Computed values

| Formula | Symmetry | Method | Result |
|---|---|---|---|
| huntite-type yttrium gallium borate | - | r2SCAN+SOC | spin splitting of the valence band 0.00 meV; conduction band spin-splitting energy 0.00 meV |
| BaCaSn | No. 129 | r2SCAN+SOC | spin splitting of the valence band 0.00 meV; linear spin-splitting coefficient for holes 0.00 eV Å; conduction band spin-splitting energy 0.00 meV; conduction-band spin-splitting constant α 0.00 eV Å |
| Rb₂CuAsO₄ | No. 11 | r2SCAN+SOC | spin splitting of the valence band 0.00 meV; linear spin-splitting coefficient for holes 0.00 eV Å; conduction band spin-splitting energy 0.00 meV; conduction-band spin-splitting constant α 0.00 eV Å |
| SrCuAlSe₃ | No. 11 | r2SCAN+SOC | spin splitting of the valence band 0.00 meV; linear spin-splitting coefficient for holes 0.00 eV Å; conduction band spin-splitting energy 0.00 meV; conduction-band spin-splitting constant α 0.00 eV Å |
| magnesium cyanamide (MgCN₂) | No. 122 | r2SCAN+SOC | spin splitting of the valence band 1 meV; conduction band spin-splitting energy 0.00 meV |
| C12H6N4O2S | P-1 | r2SCAN+SOC | spin splitting of the valence band 0.00 meV; linear spin-splitting coefficient for holes 0.00 eV Å; conduction band spin-splitting energy 0.00 meV; conduction-band spin-splitting constant α 0.00 eV Å |
| C15H18N2O | P1 | r2SCAN+SOC | spin splitting of the valence band 0.00 meV; conduction band spin-splitting energy 0.00 meV |
| YMgB₅O₁₀ | No. 14 | r2SCAN+SOC | spin splitting of the valence band 0.00 meV; linear spin-splitting coefficient for holes 0.00 eV Å; conduction band spin-splitting energy 0.00 meV; conduction-band spin-splitting constant α 0.00 eV Å |
| ScVO₂(SeO₃)₂ | No. 14 | r2SCAN+SOC | spin splitting of the valence band 0.00 meV; linear spin-splitting coefficient for holes 0.00 eV Å; conduction band spin-splitting energy 0.00 meV; conduction-band spin-splitting constant α 0.00 eV Å |
| C₂₂H₃₀MgO₁₀ | No. 2 | r2SCAN+SOC | spin splitting of the valence band 0.00 meV; linear spin-splitting coefficient for holes 0.00 eV Å; conduction band spin-splitting energy 0.00 meV; conduction-band spin-splitting constant α 0.00 eV Å |
| CaSnO3 | Imma | r2SCAN+SOC | spin splitting of the valence band 0.00 meV; linear spin-splitting coefficient for holes 0.00 eV Å; conduction band spin-splitting energy 0.00 meV; conduction-band spin-splitting constant α 0.00 eV Å |
| Tl₃Y₃HfS₈ | No. 166 | r2SCAN+SOC | spin splitting of the valence band 0.00 meV; linear spin-splitting coefficient for holes 0.00 eV Å; conduction band spin-splitting energy 0.00 meV; conduction-band spin-splitting constant α 0.00 eV Å |
| AcP5 | P21/m | r2SCAN+SOC | spin splitting of the valence band 0.00 meV; linear spin-splitting coefficient for holes 0.00 eV Å; conduction band spin-splitting energy 0.00 meV; conduction-band spin-splitting constant α 0.00 eV Å |
| BZO (BaZrO₃) | No. 74 | r2SCAN+SOC | spin splitting of the valence band 0.00 meV; linear spin-splitting coefficient for holes 0.00 eV Å; conduction-band split-off energy 0.083 eV; conduction band spin-splitting energy 0.00 meV; conduction-band spin-splitting constant α 0.00 eV Å |
| C₆H₆ClN₃O₂ | No. 7 | r2SCAN+SOC | spin splitting of the valence band 0.00 meV; conduction band spin-splitting energy 0.00 meV |
| Rb2PoBr6 | I4/m | r2SCAN+SOC | spin splitting of the valence band 0.00 meV; linear spin-splitting coefficient for holes 0.00 eV Å; conduction band spin-splitting energy 0.00 meV; conduction-band spin-splitting constant α 0.00 eV Å |
| Ra2CaPoO6 | Fm-3m | r2SCAN+SOC | spin splitting of the valence band 0.00 meV; linear spin-splitting coefficient for holes 0.00 eV Å; conduction band spin-splitting energy 0.00 meV; conduction-band spin-splitting constant α 0.00 eV Å |
| C₁₃H₁₁FeNO | No. 2 | r2SCAN+SOC | spin splitting of the valence band 0.00 meV; linear spin-splitting coefficient for holes 0.00 eV Å; conduction band spin-splitting energy 0.00 meV; conduction-band spin-splitting constant α 0.00 eV Å |
| Sb₃SeBr₄Cl₃ | No. 156 | r2SCAN+SOC | spin splitting of the valence band 83 meV; conduction band spin-splitting energy 10 meV; conduction-band spin-splitting constant α 0.27 eV Å |
| RbPHSe₃ | No. 12 | r2SCAN+SOC | spin splitting of the valence band 0.00 meV; linear spin-splitting coefficient for holes 0.00 eV Å; conduction band spin-splitting energy 0.00 meV; conduction-band spin-splitting constant α 0.00 eV Å |
| NaSbH₂Cl₈ | No. 12 | r2SCAN+SOC | spin splitting of the valence band 0.00 meV; linear spin-splitting coefficient for holes 0.00 eV Å; conduction band spin-splitting energy 0.00 meV; conduction-band spin-splitting constant α 0.00 eV Å |
| IrSi3As2 | P1 | r2SCAN+SOC | spin splitting of the valence band 38 meV; conduction band spin-splitting energy 7 meV; conduction-band spin-splitting constant α 0.27 eV Å |
| NaTl₂InF₆ | No. 225 | r2SCAN+SOC | spin splitting of the valence band 0.00 meV; linear spin-splitting coefficient for holes 0.00 eV Å; conduction band spin-splitting energy 0.00 meV; conduction-band spin-splitting constant α 0.00 eV Å |
| C₅H₆OS₂ | No. 33 | r2SCAN+SOC | spin splitting of the valence band 0.00 meV; conduction band spin-splitting energy 0.00 meV |
| lanthanum sesquisulfide (La₂S₃) | No. 12 | r2SCAN+SOC | spin splitting of the valence band 0.00 meV; linear spin-splitting coefficient for holes 0.00 eV Å; conduction band spin-splitting energy 0.00 meV; conduction-band spin-splitting constant α 0.00 eV Å |
| Zn₂GeAs₄ | No. 62 | r2SCAN+SOC | spin splitting of the valence band 0.00 meV; linear spin-splitting coefficient for holes 0.00 eV Å; conduction band spin-splitting energy 0.00 meV; conduction-band spin-splitting constant α 0.00 eV Å |
| BaAgBiSe₃ | No. 11 | r2SCAN+SOC | spin splitting of the valence band 0.00 meV; linear spin-splitting coefficient for holes 0.00 eV Å; conduction band spin-splitting energy 0.00 meV; conduction-band spin-splitting constant α 0.00 eV Å |
| PbThF₆ | No. 13 | r2SCAN+SOC | spin splitting of the valence band 0.00 meV; linear spin-splitting coefficient for holes 0.00 eV Å; conduction band spin-splitting energy 0.00 meV; conduction-band spin-splitting constant α 0.00 eV Å |
| Na₄GaRh₃S₈ | No. 166 | r2SCAN+SOC | spin splitting of the valence band 0.00 meV; linear spin-splitting coefficient for holes 0.00 eV Å; conduction band spin-splitting energy 0.00 meV; conduction-band spin-splitting constant α 0.00 eV Å |
| Rb₃PbHg₂F₉ | No. 164 | r2SCAN+SOC | spin splitting of the valence band 0.00 meV; linear spin-splitting coefficient for holes 0.00 eV Å; conduction band spin-splitting energy 0.00 meV; conduction-band spin-splitting constant α 0.00 eV Å |
| chlorspodiosite (Ca₂(PO₄)Cl) | - | r2SCAN+SOC | spin splitting of the valence band 0.00 meV; linear spin-splitting coefficient for holes 0.00 eV Å; conduction band spin-splitting energy 0.00 meV; conduction-band spin-splitting constant α 0.00 eV Å |
| Cs₂Sb₂OF₁₀ | No. 13 | r2SCAN+SOC | spin splitting of the valence band 0.00 meV; linear spin-splitting coefficient for holes 0.00 eV Å; conduction band spin-splitting energy 0.00 meV; conduction-band spin-splitting constant α 0.00 eV Å |